Relaxed structures from a DFT study of Si on Hf's site next to Si on Hf's site in HfO2 (P21/c)

They can include metastable forms and reference structures, such as a clean host or a free molecule. Learned potentials proposed many of the starting structures, and made any amorphous part.

A periodic cell (Hf46O96Si2, charge -4), relaxed in HSE06:
144
Lattice="-4.2489 10.3633 -5.2169 4.2489 10.3633 5.2169 11.0918 -5.1816 -5.2374" pbc="T T T"
O 5.966 6.68 -7.769
O 6.481 3.685 -7.663
O 6.699 9.088 -7.731
O 8.483 0.875 -7.063
O 8.551 6.123 -7.141
O 8.504 11.281 -7.069
O 3.32 6.021 -7.015
Hf 5.125 4.982 -6.799
Hf 5.079 10.135 -6.773
Hf 7.295 2.368 -6.346
Hf 2.187 7.544 -6.296
Hf 7.275 7.551 -6.337
O 9.025 3.465 -6.081
O 8.949 -1.653 -6.015
O 3.893 3.499 -6.001
O -1.201 8.645 -6.014
O 3.901 8.64 -6.013
O 9.004 8.667 -6.015
O 10.684 -3.754 -5.572
O 5.747 1.255 -5.365
O 10.842 1.281 -5.363
O 0.804 11.461 -5.429
O 10.872 11.536 -5.355
O 5.753 11.6 -5.353
O 0.623 6.424 -5.317
O 5.734 6.418 -5.271
O 10.837 6.447 -5.269
O 6.242 3.928 -5.121
O 1.121 9.028 -5.076
O 6.217 9.091 -5.124
O 8.058 6.857 -4.478
O 8.057 1.713 -4.437
O 2.955 6.865 -4.416
O 2.974 12.089 -4.433
O 8.073 12.06 -4.448
O -2.278 12.236 -4.369
Hf 4.671 2.814 -4.16
Hf 9.754 2.819 -4.172
Hf 9.795 13.213 -4.161
Hf 9.812 -2.441 -4.14
Hf -0.457 8.002 -4.125
Hf 4.652 7.984 -4.134
Hf 9.753 7.97 -4.136
Hf 4.657 13.169 -4.147
Hf 6.892 0.213 -3.7
Hf 11.962 0.243 -3.716
Hf 1.766 5.387 -3.68
Hf 6.859 5.388 -3.708
Hf 11.986 5.409 -3.688
Hf 1.739 10.631 -3.697
Hf 6.891 10.581 -3.724
Hf 11.977 10.568 -3.729
Hf 6.867 15.761 -3.695
Si -2.868 10.733 -3.59
O -1.427 9.715 -3.473
O 8.599 -0.898 -3.42
O 3.449 4.253 -3.354
O 8.589 4.314 -3.441
O 3.471 9.481 -3.419
O 8.564 9.453 -3.401
O 3.493 14.675 -3.427
O 8.556 14.68 -3.428
O 5.317 1.328 -2.772
O 10.404 1.353 -2.754
O 10.413 11.612 -2.775
O 5.357 11.696 -2.758
O 0.188 6.486 -2.729
O 5.3 6.505 -2.7
O 10.395 6.511 -2.713
O 5.294 16.889 -2.727
O 5.784 3.826 -2.579
O 5.797 -1.342 -2.491
O 0.655 3.834 -2.491
O 10.883 3.851 -2.521
O 0.706 8.963 -2.476
O 5.8 9.012 -2.522
O 10.888 9.009 -2.49
O 0.359 11.558 -2.494
O 5.783 14.209 -2.499
O 0.821 14.384 -2.284
O 2.669 11.35 -1.858
O 2.527 0.902 -1.805
O 7.645 0.877 -1.846
O 2.519 6.071 -1.814
O 7.625 6.058 -1.831
O 12.705 6.077 -1.841
O 7.637 11.244 -1.83
O 2.555 16.454 -1.822
Hf 4.235 10.159 -1.557
Hf 4.239 -0.23 -1.516
Hf 4.26 4.947 -1.503
Hf -0.915 4.957 -1.515
Hf 9.33 4.955 -1.534
Hf 9.341 10.139 -1.538
Hf -0.809 10.188 -1.494
Hf -0.871 15.294 -1.526
Hf 4.207 15.342 -1.534
Hf 1.267 2.349 -1.1
Hf 6.415 2.381 -1.072
Hf 11.557 2.376 -1.102
Hf 1.344 7.544 -1.088
Hf 6.429 7.538 -1.078
Hf 11.552 7.557 -1.081
Hf 1.332 12.751 -1.098
Hf 6.465 12.753 -1.098
Hf 1.307 17.937 -1.104
O 8.214 3.416 -0.848
O 13.127 3.572 -0.782
O 8.144 8.636 -0.811
O 3.033 8.691 -0.795
O 3.084 13.836 -0.786
O 2.98 3.545 -0.691
O 5.601 4.1 -0.1
O 9.969 6.433 -0.116
O 4.814 6.489 -0.109
O 4.915 11.625 -0.142
O 0.108 19.292 -0.106
O 10.458 3.931 0.113
O 0.215 3.968 0.106
O 0.25 9.119 0.124
O 5.372 9.118 0.081
O 10.439 9.106 0.117
O 5.383 14.282 0.127
O 0.224 14.229 0.183
O 2.067 6.923 0.801
O 7.163 6.887 0.791
O 12.281 6.904 0.796
O 2.106 12.046 0.778
O 7.217 12.067 0.774
O 2.049 17.307 0.831
Si 3.358 2.968 0.977
Hf 3.8 8.005 1.08
Hf 8.878 7.974 1.079
Hf 3.801 13.164 1.068
Hf 5.961 5.327 1.519
Hf 6.027 10.579 1.498
O 2.578 4.321 1.79
O 2.598 9.48 1.836
O 7.737 9.489 1.791
O 2.607 14.65 1.809
O 4.478 11.679 2.426
O 4.429 6.549 2.49
O 4.965 9.052 2.65
Hf 3.367 10.142 3.714

A periodic cell (Hf46O96Si2, charge -3, net moment 1 μB), relaxed in HSE06:
144
Lattice="-4.2489 10.3633 -5.2169 4.2489 10.3633 5.2169 11.0918 -5.1816 -5.2374" pbc="T T T"
O 6.064 6.627 -7.833
O 6.541 3.748 -7.669
O 6.686 9.075 -7.726
O 8.534 6.113 -7.15
O 8.479 0.877 -7.05
O 3.358 6.055 -7.055
O 8.489 11.261 -7.048
Hf 5.111 4.988 -6.795
Hf 5.08 10.131 -6.762
Hf 7.295 2.379 -6.335
Hf 2.166 7.56 -6.282
Hf 7.248 7.569 -6.324
O 8.991 -1.697 -6.043
O 3.895 3.486 -6.003
O 9.015 3.493 -6.035
O 3.967 8.606 -6.041
O 9.01 8.642 -6.038
O -1.267 8.707 -5.921
O 10.743 -3.792 -5.501
O 5.74 1.256 -5.356
O 0.785 6.291 -5.412
O 10.869 6.416 -5.356
O 10.823 11.574 -5.373
O 10.814 1.276 -5.283
O 5.748 6.425 -5.294
O 1.32 9.273 -5.307
O 5.724 11.604 -5.327
O 0.562 11.675 -5.336
O 6.222 3.926 -5.089
O 6.249 9.098 -5.117
O 8.083 6.841 -4.49
O 8.036 1.727 -4.423
O 2.966 6.91 -4.414
O -2.196 12.052 -4.373
O 2.912 12.061 -4.431
O 8.063 12.071 -4.43
Si -0.95 8.123 -4.256
Hf 9.803 -2.431 -4.156
Hf 9.766 7.977 -4.165
Hf 4.651 2.82 -4.144
Hf 9.751 2.798 -4.122
Hf 4.655 7.981 -4.137
Hf -0.43 13.196 -4.126
Hf 4.623 13.156 -4.131
Hf 9.806 13.229 -4.15
Hf 6.889 0.199 -3.719
Hf 11.971 0.227 -3.707
Hf 1.736 5.441 -3.696
Hf 6.871 5.393 -3.699
Hf 11.987 5.389 -3.689
Hf 1.717 10.505 -3.718
Hf 6.883 10.59 -3.708
Hf 11.986 10.587 -3.72
Hf 6.868 15.773 -3.693
Si -2.847 10.791 -3.497
O 8.611 -0.87 -3.437
O 3.456 4.28 -3.387
O 8.575 4.3 -3.399
O 3.491 9.499 -3.423
O 8.575 9.451 -3.422
O -1.669 9.602 -3.446
O 3.461 14.665 -3.421
O 8.557 14.672 -3.425
O 10.403 6.513 -2.751
O 10.412 11.647 -2.764
O 5.28 16.877 -2.761
O 5.315 1.317 -2.731
O 10.412 1.348 -2.71
O 5.335 6.515 -2.717
O 0.191 11.715 -2.723
O 5.323 11.701 -2.734
O 5.799 -1.359 -2.586
O 0.653 3.764 -2.495
O 5.786 3.836 -2.49
O 10.877 3.851 -2.482
O 0.327 6.342 -2.516
O 5.796 9.029 -2.509
O 10.908 9.024 -2.539
O 0.678 14.22 -2.495
O 5.773 14.206 -2.492
O 0.824 9.19 -2.285
O 2.516 0.889 -1.82
O 7.623 0.866 -1.828
O 2.644 6.15 -1.843
O 7.634 6.072 -1.821
O 12.706 6.053 -1.834
O 7.631 11.239 -1.831
O 2.563 11.296 -1.831
O 2.501 16.432 -1.782
Hf 9.347 10.151 -1.556
Hf 4.258 -0.227 -1.52
Hf -0.872 4.99 -1.512
Hf 4.21 4.954 -1.523
Hf 9.329 4.962 -1.521
Hf -0.796 10.102 -1.478
Hf 4.219 10.153 -1.541
Hf -0.91 15.315 -1.522
Hf 4.234 15.328 -1.513
Hf 1.287 2.341 -1.101
Hf 6.432 2.35 -1.086
Hf 11.548 2.379 -1.071
Hf 1.321 7.538 -1.106
Hf 6.438 7.56 -1.092
Hf 11.573 7.567 -1.106
Hf 1.351 12.729 -1.097
Hf 6.45 12.747 -1.083
Hf 1.242 17.958 -1.114
O 3.009 3.483 -0.757
O 8.138 3.457 -0.808
O 13.166 3.534 -0.791
O 3.067 8.662 -0.79
O 8.15 8.661 -0.808
O 3.04 13.834 -0.792
O 4.894 6.436 -0.107
O 9.988 6.442 -0.138
O 4.889 11.605 -0.128
O 0.139 19.391 -0.041
O 0.253 3.949 0.119
O 5.361 3.933 0.125
O 10.425 3.919 0.124
O 5.379 9.101 0.094
O 10.47 9.116 0.064
O 5.36 14.214 0.141
O 0.241 14.266 0.111
O 0.217 9.084 0.185
O 2.085 6.877 0.775
O 7.196 6.893 0.789
O 12.286 6.907 0.781
O 7.223 12.04 0.774
O 2.069 12.07 0.8
O 1.895 17.449 0.842
Hf 3.784 7.997 1.061
Hf 8.918 7.987 1.062
Hf 3.797 13.162 1.093
Hf 6.019 5.416 1.537
Hf 6.024 10.567 1.513
O 2.603 4.306 1.814
O 7.711 9.438 1.848
O 2.589 9.462 1.827
O 2.634 14.719 1.773
O 4.453 11.646 2.443
O 4.427 6.52 2.486
O 4.928 9.032 2.66
Hf 3.365 10.156 3.72

A periodic cell (Hf46O96Si2, charge -2), relaxed in HSE06:
144
Lattice="-4.2489 10.3633 -5.2169 4.2489 10.3633 5.2169 11.0918 -5.1816 -5.2374" pbc="T T T"
O 7.133 4.561 -9.875
O 6.015 6.624 -7.878
O 6.679 9.07 -7.742
O 6.551 3.725 -7.591
O 8.379 5.934 -7.341
O 8.527 0.953 -7.11
O 3.34 6.044 -7.025
O 8.49 11.255 -7.024
Hf 5.123 4.98 -6.786
Hf 5.111 10.161 -6.766
Hf 7.272 7.539 -6.399
Hf 7.284 2.349 -6.288
Hf 2.214 7.559 -6.314
O -1.076 8.504 -6.053
O 9.035 8.601 -6.09
O 8.919 -1.586 -6.001
O 3.899 3.492 -6.001
O 9.001 3.5 -6.027
O 3.915 8.662 -6.021
O 10.671 -3.622 -5.62
O 10.835 1.284 -5.361
O 10.838 6.409 -5.387
O 5.789 11.645 -5.356
O 5.727 1.243 -5.303
O 0.657 6.432 -5.323
O 5.752 6.443 -5.321
O 0.621 11.61 -5.331
O 6.246 9.104 -5.153
O 6.215 3.921 -5.056
O 1.135 9.104 -5.079
O 10.656 11.435 -5.131
O 8.109 6.785 -4.577
O -2.254 11.906 -4.461
O 8.068 1.694 -4.415
O 2.954 6.899 -4.419
O 2.944 12.081 -4.421
O 8.078 12.158 -4.38
Hf 9.797 -2.402 -4.159
Hf 4.675 7.99 -4.156
Hf 9.749 7.978 -4.198
Hf 4.646 2.806 -4.135
Hf 9.772 2.799 -4.133
Hf -0.383 7.941 -4.132
Hf -0.49 13.177 -4.115
Hf 4.654 13.198 -4.134
Hf 9.91 13.235 -4.113
Hf 6.882 0.199 -3.686
Hf 11.989 0.222 -3.713
Hf 1.782 5.388 -3.693
Hf 6.877 5.392 -3.712
Hf 11.995 5.394 -3.698
Si -2.858 10.55 -3.718
Hf 1.766 10.59 -3.701
Hf 6.908 10.616 -3.733
Hf 11.937 10.565 -3.716
Hf 6.897 15.769 -3.698
O -1.591 9.508 -3.494
O 8.59 -0.874 -3.396
O 3.473 4.295 -3.378
O 8.583 4.277 -3.398
O 8.565 9.449 -3.433
O 3.465 9.476 -3.417
O 3.451 14.679 -3.389
O 8.575 14.665 -3.408
O 10.409 6.517 -2.76
O 5.317 11.7 -2.762
O 5.308 1.329 -2.706
O 10.435 1.35 -2.734
O 0.232 6.518 -2.723
O 5.313 6.509 -2.741
O 0.163 11.681 -2.733
O 10.421 11.66 -2.658
O 5.297 16.883 -2.732
O 5.793 9.029 -2.55
O 5.795 -1.332 -2.494
O 5.783 3.848 -2.464
O 0.672 3.887 -2.509
O 10.903 3.853 -2.479
O 0.64 9.032 -2.473
O 10.886 9.028 -2.524
O 0.668 14.189 -2.5
O 5.772 14.216 -2.505
O 7.649 6.088 -1.865
O 2.492 0.849 -1.818
O 7.63 0.891 -1.803
O 2.522 6.062 -1.803
O 12.738 6.081 -1.845
O 2.506 11.236 -1.835
O 7.617 11.226 -1.823
O 2.492 16.482 -1.776
Hf 4.235 10.142 -1.551
Hf 4.201 -0.219 -1.544
Hf -0.915 4.973 -1.522
Hf 4.218 4.953 -1.499
Hf 9.342 4.972 -1.536
Hf -0.882 10.125 -1.503
Hf 9.336 10.143 -1.535
Hf 4.216 15.34 -1.538
Hf -0.855 15.393 -1.494
Hf 1.276 2.378 -1.144
Hf 6.436 2.373 -1.08
Hf 11.643 2.414 -1.057
Hf 1.349 7.553 -1.056
Hf 6.439 7.56 -1.115
Hf 11.562 7.569 -1.104
Hf 1.319 12.735 -1.099
Hf 6.464 12.748 -1.097
Si 1.742 17.845 -0.911
O 3.021 3.447 -0.761
O 8.139 3.496 -0.783
O 8.157 8.639 -0.815
O 3.032 8.683 -0.772
O 3.034 13.837 -0.822
O 13.415 3.509 -0.741
O 4.899 6.443 -0.159
O 4.883 11.615 -0.166
O 9.984 6.447 -0.136
O 5.385 9.091 0.031
O 5.32 3.919 0.144
O 10.473 3.942 0.109
O 0.251 3.979 0.099
O 0.226 9.104 0.121
O 10.452 9.11 0.106
O 0.278 14.206 0.111
O 5.351 14.295 0.099
O 2.148 17.199 0.721
O 2.057 6.904 0.796
O 7.184 6.892 0.778
O 12.285 6.913 0.775
O 2.088 12.045 0.765
O 7.185 12.107 0.783
Hf 3.804 8.014 1.135
Hf 8.893 7.981 1.07
Hf 3.78 13.189 1.058
Hf 5.957 5.442 1.542
Hf 5.99 10.552 1.479
O 2.546 4.23 1.818
O 7.743 9.501 1.786
O 2.594 14.639 1.819
O 2.496 9.415 1.879
O 4.298 6.377 2.338
O 4.484 11.766 2.411
O 4.82 9.223 2.524
Hf 3.423 10.209 3.713

A periodic cell (Hf46O96Si2, charge +1, net moment 1 μB), relaxed in HSE06:
144
Lattice="-4.2489 10.3633 -5.2169 4.2489 10.3633 5.2169 11.0918 -5.1816 -5.2374" pbc="T T T"
O 7.179 4.38 -9.78
O 6.005 6.578 -7.853
O 6.676 9.059 -7.736
O 6.678 3.049 -7.353
O 8.31 5.839 -7.322
O 8.342 0.974 -6.996
O 3.352 6.012 -6.969
O 8.51 11.264 -7.038
Hf 5.096 10.151 -6.76
Hf 5.092 4.986 -6.689
Hf 7.239 7.528 -6.383
Hf 2.208 7.564 -6.306
Si 7.574 2.199 -6.115
O 9.024 8.583 -6.112
O 8.926 -1.616 -5.997
O 8.885 3.375 -6.05
O 3.873 3.491 -5.989
O -1.186 8.655 -6.012
O 3.897 8.675 -6.008
O 10.685 -3.691 -5.558
O 6.01 1.336 -5.506
O 10.831 6.417 -5.395
O 0.625 11.621 -5.355
O 5.784 11.639 -5.359
O 10.912 11.725 -5.39
O 10.836 1.277 -5.35
O 0.628 6.435 -5.341
O 5.718 6.491 -5.296
O 6.167 4.03 -5.05
O 1.121 9.1 -5.101
O 6.231 9.1 -5.132
O 8.103 6.788 -4.581
O 8.082 1.733 -4.521
O 2.927 6.899 -4.401
O -2.27 11.88 -4.447
O 2.951 12.052 -4.447
O 8.078 12.129 -4.429
Hf 4.696 2.832 -4.175
Hf -0.406 7.935 -4.156
Hf 9.732 7.98 -4.188
Hf 9.788 -2.427 -4.134
Hf 9.787 2.817 -4.107
Hf 4.649 7.995 -4.124
Hf -0.481 13.148 -4.134
Hf 4.666 13.166 -4.147
Hf 9.813 13.211 -4.101
Hf 6.901 0.196 -3.733
Hf 11.973 0.214 -3.718
Hf 1.771 5.379 -3.69
Hf 6.869 5.414 -3.696
Hf 11.965 5.416 -3.721
Si -2.831 10.512 -3.712
Hf 1.753 10.581 -3.702
Hf 6.884 10.593 -3.721
Hf 11.971 10.608 -3.73
Hf 6.909 15.758 -3.681
O -1.543 9.524 -3.473
O 8.603 -0.866 -3.413
O 3.452 4.248 -3.373
O 8.588 4.287 -3.398
O 8.553 9.441 -3.432
O 3.444 9.481 -3.388
O 3.472 14.639 -3.402
O 8.68 14.675 -3.331
O 10.238 11.554 -2.935
O 5.335 1.312 -2.802
O 10.396 6.525 -2.768
O 10.44 1.358 -2.732
O 0.194 6.5 -2.721
O 5.295 6.511 -2.709
O 0.136 11.664 -2.727
O 5.306 11.686 -2.747
O 5.334 16.865 -2.735
O 5.796 -1.333 -2.507
O 5.782 3.842 -2.47
O 0.615 3.855 -2.494
O 10.931 3.871 -2.491
O 0.629 9.015 -2.461
O 5.771 9.038 -2.497
O 10.881 9.039 -2.517
O 0.658 14.19 -2.514
O 5.797 14.196 -2.506
O 7.66 0.923 -1.873
O 12.691 6.094 -1.857
O 2.539 16.42 -1.851
O 2.517 0.905 -1.848
O 2.497 6.035 -1.799
O 7.644 6.103 -1.839
O 7.632 11.245 -1.849
O 2.489 11.259 -1.823
Hf 4.221 -0.211 -1.55
Hf 4.207 4.934 -1.505
Hf -0.94 4.979 -1.484
Hf 9.338 4.984 -1.53
Hf -0.928 10.088 -1.501
Hf 4.208 10.152 -1.523
Hf 9.342 10.157 -1.535
Hf -0.902 15.33 -1.538
Hf 4.251 15.305 -1.541
Hf 1.266 2.372 -1.129
Hf 6.459 2.368 -1.107
Hf 11.611 2.408 -1.079
Hf 1.337 7.535 -1.083
Hf 6.428 7.558 -1.086
Hf 11.531 7.59 -1.1
Hf 1.309 12.737 -1.102
Hf 6.456 12.721 -1.096
Hf 1.416 17.873 -1.135
O 8.154 3.492 -0.789
O 3.021 8.661 -0.777
O 8.128 8.674 -0.79
O 3.01 13.862 -0.789
O 2.991 3.445 -0.738
O 13.4 3.52 -0.75
O 4.867 6.421 -0.116
O 9.985 6.449 -0.128
O 4.876 11.633 -0.136
O 5.324 3.891 0.125
O 10.503 3.939 0.115
O 0.235 3.964 0.106
O 0.162 9.104 0.111
O 10.421 9.128 0.11
O 0.196 14.332 0.105
O 5.343 14.282 0.114
O 5.329 9.097 0.151
O 7.259 12.005 0.736
O 2.061 6.911 0.812
O 7.19 6.867 0.778
O 12.28 6.9 0.79
O 2.035 12.11 0.791
O 2.102 17.265 0.786
Hf 3.767 8.006 1.122
Hf 8.893 7.975 1.075
Hf 3.757 13.197 1.074
Hf 6.006 5.375 1.489
Hf 6.029 10.591 1.506
O 2.59 4.278 1.81
O 7.696 9.44 1.832
O 2.6 9.525 1.82
O 2.565 14.704 1.851
O 4.46 11.7 2.423
O 4.467 6.497 2.47
O 4.886 9.044 2.855
Hf 3.33 10.273 3.707

A periodic cell (Hf46O96Si2), relaxed in HSE06:
144
Lattice="-4.2489 10.3633 -5.2169 4.2489 10.3633 5.2169 11.0918 -5.1816 -5.2374" pbc="T T T"
O 7.195 4.383 -9.82
O 6.028 6.572 -7.868
O 6.675 9.059 -7.736
O 6.617 3.278 -7.324
O 8.341 5.871 -7.337
O 8.311 1.056 -7.028
O 3.389 6.008 -6.991
O 8.515 11.267 -7.044
Hf 5.099 10.156 -6.766
Hf 5.192 4.9 -6.708
Hf 7.243 7.516 -6.387
Hf 2.233 7.535 -6.327
Si 7.505 2.312 -6.175
O 9.017 8.593 -6.103
O 8.917 -1.598 -5.992
O 8.894 3.42 -6.048
O 3.877 3.5 -5.971
O -1.176 8.658 -6.015
O 3.9 8.677 -6.016
O 10.685 -3.681 -5.558
O 5.976 1.369 -5.547
O 10.833 1.285 -5.358
O 10.846 6.413 -5.399
O 0.633 11.62 -5.364
O 5.786 11.632 -5.364
O 10.931 11.735 -5.419
O 0.637 6.43 -5.346
O 5.738 6.463 -5.304
O 1.129 9.098 -5.106
O 6.227 9.087 -5.136
O 6.182 4.001 -4.99
O 8.048 1.775 -4.563
O 8.126 6.747 -4.605
O -2.262 11.875 -4.461
O 2.964 12.036 -4.455
O 2.938 6.886 -4.414
O 8.072 12.11 -4.414
Hf 4.689 2.827 -4.161
Hf -0.404 7.936 -4.165
Hf 9.733 7.966 -4.185
Hf 9.794 -2.424 -4.132
Hf 9.772 2.812 -4.118
Hf 4.655 7.982 -4.134
Hf -0.481 13.148 -4.134
Hf 4.678 13.159 -4.145
Hf 9.853 13.147 -4.005
Hf 6.916 0.222 -3.772
Hf 11.97 0.216 -3.72
Hf 1.772 5.378 -3.69
Hf 6.88 5.414 -3.687
Hf 11.977 5.4 -3.712
Si -2.832 10.509 -3.718
Hf 1.759 10.575 -3.709
Hf 6.891 10.575 -3.72
Hf 11.943 10.611 -3.741
Hf 6.944 15.75 -3.66
O -1.544 9.519 -3.473
O 8.609 -0.85 -3.426
O 3.444 4.241 -3.357
O 8.588 4.271 -3.375
O 8.489 9.343 -3.412
O 3.443 9.464 -3.387
O 3.471 14.622 -3.394
O 8.668 14.635 -3.33
O 10.215 11.384 -3.039
O 5.344 1.303 -2.814
O 10.402 6.489 -2.773
O 10.438 1.352 -2.745
O 0.198 6.504 -2.727
O 5.305 6.507 -2.714
O 0.149 11.667 -2.737
O 5.309 11.674 -2.748
O 5.34 16.854 -2.737
O 5.806 -1.341 -2.52
O 0.611 3.866 -2.487
O 10.94 3.86 -2.481
O 0.634 9.018 -2.463
O 5.761 9.029 -2.492
O 10.891 8.976 -2.531
O 0.659 14.19 -2.511
O 5.798 14.185 -2.499
O 5.773 3.839 -2.444
O 2.531 0.912 -1.851
O 7.67 0.936 -1.895
O 7.64 11.242 -1.855
O 2.548 16.417 -1.856
O 2.506 6.05 -1.807
O 7.658 6.105 -1.837
O 12.706 6.082 -1.847
O 2.498 11.261 -1.832
Hf 4.237 -0.22 -1.559
Hf 9.376 10.169 -1.581
Hf 4.21 4.937 -1.499
Hf -0.969 4.998 -1.492
Hf 9.354 4.974 -1.522
Hf -0.925 10.093 -1.502
Hf 4.213 10.149 -1.524
Hf -0.899 15.328 -1.535
Hf 4.257 15.3 -1.541
Hf 1.266 2.374 -1.132
Hf 6.467 2.365 -1.107
Hf 11.64 2.411 -1.056
Hf 1.335 7.538 -1.084
Hf 6.45 7.564 -1.085
Hf 11.539 7.574 -1.104
Hf 1.314 12.734 -1.101
Hf 6.469 12.714 -1.094
Hf 1.425 17.874 -1.141
O 8.152 3.496 -0.775
O 3.013 8.673 -0.765
O 8.136 8.678 -0.78
O 3.008 13.865 -0.777
O 2.989 3.454 -0.733
O 13.411 3.507 -0.704
O 4.88 6.422 -0.121
O 9.996 6.454 -0.133
O 4.88 11.629 -0.137
O 5.324 3.889 0.134
O 10.504 3.934 0.122
O 0.23 3.973 0.104
O 0.169 9.1 0.119
O 10.437 9.144 0.094
O 0.191 14.321 0.094
O 5.343 14.278 0.121
O 5.33 9.094 0.154
O 7.255 12.001 0.737
O 2.07 6.898 0.802
O 7.205 6.862 0.779
O 12.294 6.897 0.79
O 2.047 12.094 0.791
O 2.108 17.265 0.773
Hf 3.771 8.003 1.122
Hf 8.91 7.983 1.065
Hf 3.755 13.2 1.087
Hf 6.016 5.375 1.487
Hf 6.028 10.589 1.512
O 2.587 4.27 1.816
O 7.696 9.434 1.835
O 2.602 9.499 1.851
O 2.558 14.693 1.868
O 4.466 11.701 2.429
O 4.476 6.495 2.458
O 4.895 9.046 2.855
Hf 3.339 10.242 3.751

A periodic cell (Hf46O96Si2, charge -1, net moment 1 μB), relaxed in HSE06:
144
Lattice="-4.2489 10.3633 -5.2169 4.2489 10.3633 5.2169 11.0918 -5.1816 -5.2374" pbc="T T T"
O 7.192 4.393 -9.818
O 6.03 6.569 -7.874
O 6.679 9.055 -7.737
O 6.617 3.28 -7.321
O 8.34 5.872 -7.327
O 8.301 1.055 -7.02
O 3.383 6.005 -6.985
O 8.505 11.259 -7.036
Hf 5.098 10.156 -6.767
Hf 5.186 4.902 -6.709
Hf 7.237 7.518 -6.384
Hf 2.224 7.537 -6.324
Si 7.501 2.317 -6.169
O 9.013 8.587 -6.106
O 8.917 -1.603 -6
O 8.893 3.418 -6.046
O 3.878 3.492 -5.977
O -1.17 8.644 -6.029
O 3.901 8.669 -6.023
O 10.675 -3.677 -5.555
O 5.969 1.373 -5.541
O 10.828 1.288 -5.354
O 10.835 6.413 -5.394
O 0.624 11.622 -5.36
O 5.774 11.632 -5.359
O 10.906 11.727 -5.417
O 0.625 6.431 -5.342
O 5.727 6.462 -5.305
O 1.124 9.104 -5.105
O 6.223 9.091 -5.133
O 6.181 4.003 -4.989
O 8.042 1.781 -4.555
O 8.11 6.76 -4.59
O -2.273 11.887 -4.45
O 2.928 6.897 -4.408
O 2.95 12.054 -4.442
O 8.063 12.117 -4.406
Hf 4.683 2.829 -4.16
Hf -0.41 7.938 -4.164
Hf 9.729 7.967 -4.183
Hf 9.791 -2.419 -4.13
Hf 9.771 2.816 -4.115
Hf 4.651 7.984 -4.135
Hf -0.481 13.152 -4.131
Hf 4.677 13.162 -4.142
Hf 9.854 13.15 -4.008
Hf 6.906 0.225 -3.766
Hf 11.965 0.22 -3.714
Hf 1.761 5.384 -3.69
Hf 6.872 5.415 -3.682
Hf 11.97 5.404 -3.707
Si -2.838 10.518 -3.711
Hf 1.754 10.577 -3.708
Hf 6.886 10.578 -3.72
Hf 11.932 10.617 -3.741
Hf 6.939 15.752 -3.658
O -1.546 9.531 -3.476
O 8.611 -0.839 -3.432
O 3.445 4.255 -3.364
O 8.587 4.281 -3.378
O 8.488 9.352 -3.415
O 3.446 9.476 -3.394
O 3.481 14.642 -3.406
O 8.668 14.642 -3.334
O 10.205 11.389 -3.031
O 5.334 1.312 -2.808
O 10.388 6.493 -2.767
O 10.428 1.357 -2.741
O 0.182 6.504 -2.72
O 5.294 6.509 -2.711
O 0.145 11.668 -2.735
O 5.304 11.675 -2.744
O 5.338 16.861 -2.735
O 5.81 -1.338 -2.52
O 0.603 3.87 -2.483
O 10.935 3.858 -2.48
O 0.632 9.022 -2.462
O 5.758 9.031 -2.49
O 10.885 8.979 -2.529
O 0.669 14.19 -2.515
O 5.805 14.186 -2.5
O 5.769 3.84 -2.443
O 7.655 0.924 -1.88
O 2.513 0.901 -1.837
O 2.493 6.043 -1.8
O 7.643 6.093 -1.822
O 12.694 6.075 -1.838
O 7.628 11.235 -1.844
O 2.488 11.251 -1.822
O 2.531 16.402 -1.84
Hf 4.234 -0.218 -1.558
Hf 9.372 10.173 -1.576
Hf 4.205 4.94 -1.498
Hf -0.975 5.003 -1.49
Hf 9.352 4.975 -1.519
Hf -0.925 10.095 -1.498
Hf 4.21 10.151 -1.521
Hf -0.896 15.326 -1.535
Hf 4.253 15.303 -1.541
Hf 1.258 2.377 -1.129
Hf 6.46 2.367 -1.102
Hf 11.635 2.408 -1.051
Hf 1.33 7.541 -1.083
Hf 6.446 7.567 -1.082
Hf 11.531 7.577 -1.101
Hf 1.309 12.735 -1.098
Hf 6.46 12.717 -1.092
Hf 1.412 17.875 -1.136
O 8.157 3.485 -0.783
O 3.017 8.664 -0.771
O 8.14 8.67 -0.785
O 3.01 13.854 -0.785
O 2.991 3.448 -0.739
O 13.408 3.507 -0.708
O 4.876 6.423 -0.12
O 9.99 6.454 -0.128
O 4.873 11.63 -0.135
O 5.324 3.894 0.132
O 10.501 3.939 0.123
O 0.228 3.977 0.105
O 0.173 9.1 0.119
O 10.446 9.144 0.091
O 0.184 14.32 0.098
O 5.34 14.28 0.123
O 5.334 9.097 0.152
O 2.061 6.908 0.809
O 7.193 6.881 0.795
O 12.286 6.908 0.798
O 7.239 12.018 0.751
O 2.034 12.105 0.801
O 2.089 17.283 0.782
Hf 3.769 8.007 1.124
Hf 8.908 7.99 1.068
Hf 3.748 13.206 1.089
Hf 6.011 5.379 1.493
Hf 6.018 10.592 1.518
O 2.592 4.283 1.808
O 2.603 9.51 1.845
O 7.704 9.456 1.825
O 2.555 14.708 1.862
O 4.45 11.707 2.432
O 4.464 6.502 2.459
O 4.895 9.049 2.853
Hf 3.339 10.246 3.753
